{"formula": "cesium hydrosulfide", "sg": "P2_1/m, monoclinic", "xc": "DD-RSH-CAM", "computed Eg^dir [eV]": 6.021}
{"formula": "Sr6Ir3Zn2Cd", "sg": "Cm, monoclinic", "xc": "PBEsol", "K0 [GPa]": 25}
{"formula": "Ba4H4At3I", "sg": "I4mm", "xc": "optB88-vdW", "remark": "doubtful: the pseudopotential, basis or grid may have caused an error", "me* [mₑ]": 0.40}
{"formula": "Sn3SiGe3C3", "sg": "Cm", "xc": "PBEsol", "V/N [Å³/atom]": 17}
{"formula": "NbPtPd4", "sg": "P2/m", "xc": "r2SCAN+rVV10", "average DOS within approximately ±0.4 eV of the Fermi level [states/eV per atom]": 0.643}
{"formula": "barium zirconate", "sg": "R-3c, rhombohedral", "xc": "HSE06", "remark": "doubtful", "computed band gap Eg [eV]": 4.7, "experiment": "BaZrO3 (cubic perovskite, Pm-3m): band gap = 5.3 eV"}
{"formula": "wurtzite indium phosphide", "sg": "P6_3mc, hexagonal", "case": "+1.5% [1-100] uniaxial strain, lateral dimensions fixed", "xc": "r²SCAN", "average nearest-neighbor distance ⟨dNN⟩ [Å]": 2.567, "minimum first-shell distance around In [Å]": 2.567, "longest In bond length in the first coordination shell [Å]": 2.575}
{"formula": "InAl2BP4", "sg": "P3m1, trigonal", "xc": "r²SCAN", "length of lattice vector a [Å]": 3.779, "c-axis lattice parameter [Å]": 12.67, "mass per unit volume [g cm⁻³]": 3.217, "average nearest-neighbor distance ⟨dNN⟩ [Å]": 2.252}
{"formula": "RbAcTe2", "sg": "P6_3/mmc, hexagonal", "xc": "HSE06", "V/N [Å³/atom]": 44}
{"formula": "PtO2F2", "sg": "P-1, triclinic", "xc": "vdW-DF-cx", "V/N [Å³/atom]": 13}
{"formula": "Be4IrAl", "sg": "F-43m", "xc": "SevenNet-0+D3(BJ) (machine-learned potential)", "shear modulus (VRH average) [GPa]": 80.43, "Young's modulus (Voigt–Reuss–Hill average) [GPa]": 211.2, "second-order elastic constant C11 [GPa]": 283.6, "second-order elastic constant C12 [GPa]": 140.6, "second-order elastic constant C44 [GPa]": 87.00, "νH": 0.313}
{"formula": "BaHfAs2", "sg": "P63/mmc", "xc": "r²SCAN", "computed band gap Eg [eV]": 0.0}